According to PW6B95-D3(BJ)//ωB97X-D3(BJ), the Hf(CH$_{3}$)$_{3}$F···Al(CH$_{3}$)$_{2}$F product complex formed by gas-phase ligand exchange between Hf(CH$_{3}$)$_{2}$F$_{2}$ and Al(CH$_{3}$)$_{3}$ (total electron spin 0) (remark: not checked against measurements) has an enthalpy at 298 K relative to the separated reactants of -79.4 kJ/mol.
At the PBE0-D3(BJ)//ωB97X-D3(BJ) level, an intermediate of the gas-phase protolysis Ti(N(CH3)2)2Cl2 + N2H4 → Ti(N(CH3)2)2(NH2NH)Cl + HCl (on the singlet surface, old H-N bond retained and new Ti-N bond formed, other reacting bonds absent) (remark: not checked against measurements) shows an enthalpy at 298 K relative to the separated reactants of -9.2 kJ/mol.
At the PW6B95-D3(BJ)//ωB97X-D3(BJ) level, the reactant complex of the gas-phase reaction Hf(CH3O)3Cp + Si(OH)3(Si(OH)3) → Hf(Si(OH)3)(CH3O)2Cp + Si(OH)3(OCH3) (singlet; second reactant: a molecular model of an oxygen vacancy, which is an Si-Si bond; surface modeled: silica) (remark: not checked against measurements) shows an enthalpy at 298 K relative to the separated reactants of -83.0 kJ/mol.
According to PBE0-D3(BJ)//ωB97X-D3(BJ), the product complex for the gas-phase protonolysis reaction Ta(CH$_{3}$O)$_{5}$ + HCl → Ta(CH$_{3}$O)$_{4}$Cl + CH$_{3}$OH (total electron spin 0) (remark: not checked against measurements) has an enthalpy at 298 K relative to the separated reactants of -98.8 kJ/mol.
According to ωB97M-V//ωB97X-D3(BJ), the product complex of the gas-phase silylation Ir(EtCp)(CO)2 + SiH4 → Ir(SiH3)(CO)2 + EtCpH (singlet; EtCpH: 1-ethylcyclopentadiene) (remark: not checked against measurements) has an enthalpy at 298 K relative to the separated reactants of -28.3 kJ/mol.
At the r2SCAN-D4//ωB97X-D3(BJ) level, an intermediate of the gas-phase reaction CoCp2 + Si(OCH3)(OSiH3)3 → Co(CH3O)Cp + Si(OSiH3)3(cyclo[CHCHCHCHCH]) (doublet, with both the old and the new bonds; second reactant: a molecular model of a methoxy group; surface modeled: silica) (remark: not checked against measurements) shows an enthalpy at 298 K relative to the separated reactants of 121.6 kJ/mol.
According to r2SCAN-D4//ωB97X-D3(BJ), the reactant complex of the gas-phase protolysis Cu(P(CH3)3)Cp + HCOOH → Cu(P(CH3)3)(HCOO) + CpH (total electron spin 0) (remark: not checked against measurements) has an enthalpy at 298 K relative to the separated reactants of -34.7 kJ/mol.
According to ωB97M-V//ωB97X-D3(BJ), the product complex of the gas-phase protolysis Hf(N(CH3)2)3Cp + HCOOH → Hf(N(CH3)2)2(HCOO)Cp + HN(CH3)2 (total electron spin 0) (remark: not checked against measurements) has an enthalpy at 298 K relative to the separated reactants of -158.1 kJ/mol.
At the ωB97M-V//ωB97X-D3(BJ) level, an intermediate of the gas-phase protolysis SiH(N(CH3)2)3 + HBr → SiHBr(N(CH3)2)2 + HN(CH3)2 (singlet, whose only reacting bonds are the old Si-N and the new H-N) (remark: not checked against measurements) shows an enthalpy at 298 K relative to the separated reactants of -58.0 kJ/mol.
At the PW6B95-D3(BJ)//ωB97X-D3(BJ) level, the reactant complex of the gas-phase ligand exchange Ru(CH2CHCH2)2(cod) + Al(CH3)3 → Ru(CH2CHCH2)(CH3)(cod) + Al(CH2CHCH2)(CH3)2 (singlet; cod: 1,5-cyclooctadiene) (remark: not checked against measurements) shows an enthalpy at 298 K relative to the separated reactants of -35.0 kJ/mol.
According to ωB97M-V//ωB97X-D3(BJ), the reactant complex of the gas-phase ligand exchange In(CH3)3 + Si(CH3)3(N(CH3)2) → In(N(CH3)2)(CH3)2 + Si(CH3)4 (total electron spin 0) (remark: not checked against measurements) has an enthalpy at 298 K relative to the separated reactants of -71.2 kJ/mol.
At the r2SCAN-D4//ωB97X-D3(BJ) level, the pre-reactive complex for the oxidative addition reaction Pt(CH$_{3}$)$_{2}$ + H$_{2}$S → PtH(CH$_{3}$)$_{2}$(SH) in the gas phase (total electron spin 0) (remark: not checked against measurements) shows an enthalpy at 298 K relative to the separated reactants of -82.4 kJ/mol.
According to r2SCAN-D4//ωB97X-D3(BJ), an intermediate of the gas-phase reaction CoCp(CO)2 + SiF(OSiH3)3 → CoF(CO)2 + Si(OSiH3)3(cyclo[CHCHCHCHCH]) (singlet, with both the old and the new bonds; second reactant: a molecular model of a fluoride; surface modeled: silica) (remark: not checked against measurements) has an enthalpy at 298 K relative to the separated reactants of 188.6 kJ/mol.
According to PW6B95-D3(BJ)//ωB97X-D3(BJ), the reactant complex of the gas-phase oxidative addition Ru(cod)(CO)2 + HCl → RuH(cod)Cl(CO)2 (singlet; cod: 1,5-cyclooctadiene) (remark: not checked against measurements) has an enthalpy at 298 K relative to the separated reactants of -32.3 kJ/mol.
According to PW6B95-D3(BJ)//ωB97X-D3(BJ) (ωB97X-V for some structures), the product complex for the gas-phase abstraction reaction ReCl$_{5}$ + SiCl$_{3}$ → ReCl$_{4}$ + SiCl$_{4}$ (spin quartet) (remark: not checked against measurements; strong spin-orbit coupling is left out) has an enthalpy at 298 K relative to the separated reactants of -217.7 kJ/mol.
According to PBE0-D3(BJ)//ωB97X-D3(BJ), the NbBr$_{5}$···(CH$_{3}$)$_{3}$CNH$_{2}$ reactant complex on the gas-phase protonolysis pathway to Nb((CH$_{3}$)$_{3}$CNH)Br$_{4}$ + HBr (total electron spin 0) (remark: not checked against measurements) has an enthalpy at 298 K relative to the separated reactants of -110.4 kJ/mol.
At the r2SCAN-D4//ωB97X-D3(BJ) level, an intermediate minimum on the potential energy surface for the gas-phase oxidative addition Mo(C$_{6}$H$_{6}$)(CO)$_{2}$ + CH$_{4}$ → MoH(C$_{6}$H$_{6}$)(CH$_{3}$)(CO)$_{2}$ (on the singlet surface but off the reaction path, with the old bonds as well as the new) (remark: not checked against measurements) shows an enthalpy at 298 K relative to the separated reactants of -43.7 kJ/mol.
At the r2SCAN-D4//ωB97X-D3(BJ) level, the reactant complex of the gas-phase abstraction Ir(acac)(CO)2 + O → Ir(CH3C(O)CHC(CH2)O)(CO)2 + OH (triplet; acac: acetylacetonate) (remark: not checked against measurements) shows an enthalpy at 298 K relative to the separated reactants of -127.1 kJ/mol.
At the PBE0-D3(BJ)//ωB97X-D3(BJ) level, a gas-phase ligand-exchange intermediate (reactants RuHCl(CO)$_{3}$ + AlH$_{3}$, products RuH$_{2}$(CO)$_{3}$ + AlH$_{2}$Cl) (spin multiplicity 1, containing both the breaking and the forming bonds) (remark: not checked against measurements) shows an enthalpy at 298 K relative to the separated reactants of -225.5 kJ/mol.
At the PBE0-D3(BJ)//ωB97X-D3(BJ) level, the product complex of the gas-phase protolysis MnCp2 + CH3C(O)OH → Mn(CH3C(O)O)Cp + CpH (sextet) (remark: not checked against measurements; a ground state's spin is unsure) shows an enthalpy at 298 K relative to the separated reactants of -68.8 kJ/mol.
According to PBE0-D3(BJ)//ωB97X-D3(BJ), the pre-reaction complex of the gas-phase ligand exchange W(CH$_{3}$)$_{2}$F$_{4}$ + Al(CH$_{3}$)$_{3}$ → W(CH$_{3}$)$_{3}$F$_{3}$ + Al(CH$_{3}$)$_{2}$F (total electron spin 0) (remark: not checked against measurements) has an enthalpy at 298 K relative to the separated reactants of -51.3 kJ/mol.
According to PW6B95-D3(BJ)//ωB97X-D3(BJ), the product complex of the gas-phase protolysis ScCp2Cl + HCl → ScCpCl2 + CpH (total electron spin 0) (remark: not checked against measurements) has an enthalpy at 298 K relative to the separated reactants of -66.7 kJ/mol.
At the PW6B95-D3(BJ)//ωB97X-D3(BJ) level, the product complex of the gas-phase silylation Pt(CH3)2(cod) + Si2Cl6 → Pt(SiCl3)(CH3)(cod) + SiCl3CH3 (singlet; cod: 1,5-cyclooctadiene) (remark: not checked against measurements) shows an enthalpy at 298 K relative to the separated reactants of -184.8 kJ/mol.
According to PW6B95-D3(BJ)//ωB97X-D3(BJ), the product complex of the gas-phase protolysis Ni(Me-amd)2 + HI → Ni(Me-amd)I + HMe-amd (singlet; HMe-amd: N,N'-dimethylacetamidine, Me-amd: N,N'-dimethylacetamidinate) (remark: not checked against measurements) has an enthalpy at 298 K relative to the separated reactants of -157.1 kJ/mol.
According to ωB97M-V//ωB97X-D3(BJ), the reactant complex of the gas-phase protolysis ScBr3 + PH3 → Sc(PH2)Br2 + HBr (singlet) (remark: not checked against measurements) has an enthalpy at 298 K relative to the separated reactants of -88.9 kJ/mol.
At the r2SCAN-D4//ωB97X-D3(BJ) level, the product complex of the gas-phase ligand exchange PtH(CH3)(cod) + BH3 → PtH2(cod) + BH2CH3 (singlet; cod: 1,5-cyclooctadiene) (remark: not checked against measurements) shows an enthalpy at 298 K relative to the separated reactants of -154.4 kJ/mol.
At the PBE0-D3(BJ)//ωB97X-D3(BJ) level, an intermediate of the gas-phase protolysis Ru(CH2CHCH2)2(cod) + HI → Ru(CH2CHCH2)(cod)I + CH3CHCH2 (singlet, whose only reacting bonds are the old Ru-C and the new H-C; cod: 1,5-cyclooctadiene) (remark: not checked against measurements) shows an enthalpy at 298 K relative to the separated reactants of 17.0 kJ/mol.
According to PW6B95-D3(BJ)//ωB97X-D3(BJ), the pre-reaction complex of the gas-phase protolysis RhCl(PF₃)₂ + (CH₃)₃CNH₂ → Rh((CH₃)₃CNH)(PF₃)₂ + HCl (singlet spin state) (remark: not checked against measurements) has an enthalpy at 298 K relative to the separated reactants of -164.6 kJ/mol.
According to PW6B95-D3(BJ)//ωB97X-D3(BJ), an intermediate of the gas-phase protolysis Pt(MeCp)(CH3)2I + HI → Pt(MeCp)(CH3)I2 + CH4 (singlet, whose only reacting bonds are the old Pt-C and the new H-C) (remark: not checked against measurements) has an enthalpy at 298 K relative to the separated reactants of 79.2 kJ/mol.
At the r2SCAN-D4//ωB97X-D3(BJ) level, the pre-reaction complex of the gas-phase ligand exchange MoF$_{5}$ + AlH(CH$_{3}$)$_{2}$ → MoHF$_{4}$ + Al(CH$_{3}$)$_{2}$F (spin doublet) (remark: not checked against measurements) shows an enthalpy at 298 K relative to the separated reactants of -131.1 kJ/mol.
According to PW6B95-D3(BJ)//ωB97X-D3(BJ), the reactant complex of the gas-phase abstraction Ru(CH2CHCHCH2)(PhEt) + NH2 → Ru(cyclo[C(CHCH3)CHCHCHCHCH])(CH2CHCHCH2) + NH3 (doublet; PhEt: ethylbenzene) (remark: not checked against measurements) has an enthalpy at 298 K relative to the separated reactants of -18.6 kJ/mol.
According to ωB97M-V//ωB97X-D3(BJ), a gas-phase ligand-exchange intermediate (reactants MoHF$_{5}$ + BH$_{3}$, products MoH$_{2}$F$_{4}$ + BH$_{2}$F) (on the singlet surface but off the reaction path, with the old bonds as well as the new) (remark: not checked against measurements) has an enthalpy at 298 K relative to the separated reactants of -70.4 kJ/mol.